DFT results

formula; symmetry; functional; result
FeThBr6; C2/c; r²SCAN+U+rVV10; E_f -1.50 eV/atom
BCa2Ru2Si2; C2/m, monoclinic; r2SCAN meta-GGA; "interband contribution to ε2 at 0.5 eV 29; interband contribution to ε2 at 0.75 eV 19; interband contribution to ε2 at 1 eV 16; interband contribution to ε2 at 1.25 eV 20; interband contribution to ε2 at 1.5 eV 17; interband contribution to ε2 at 2 eV 13"
Ba8ZnGa2; C2/m; r2SCAN meta-GGA; "magnetic moment on the zinc atom -0.22 μ_B; magnetic moment on the gallium atom -0.11 μ_B"
MgPt4Ti3; Pmma, orthorhombic; r2SCAN meta-GGA; volume per atom 15.5 Å^3/atom
Co2Pd3; R-3m, rhombohedral; r2SCAN meta-GGA; "shortest Co–Co distance 2.44 Å; minimum Co–Pd interatomic distance 2.60 Å; shortest Pd–Pd distance 2.69 Å"
F6Hg3S2V; C2/m, monoclinic; r²SCAN+U+rVV10; "mean Bader basin volume V_Bader of Hg 22.3 Å³; mean Bader basin volume V_Bader of V 6.5 Å³; mean Bader basin volume V_Bader of S 23.9 Å³; mean Bader basin volume V_Bader of F 13.9 Å³"
BiSe4Sr3; I4/mmm, tetragonal; r²SCAN+rVV10; "zz component of the Bi electric-field-gradient tensor in its principal axis system 95.8 ×10²¹ V/m²; Bi-site field-gradient asymmetry parameter 0.00; absolute value of the nuclear quadrupole coupling constant of bismuth 977 MHz; Bi NQR frequency ν_NQR (highest line) 163 MHz"
RbNa2CrH6; Pnnm; r2SCAN meta-GGA; net spin moment 0.30 Bohr magnetons per atom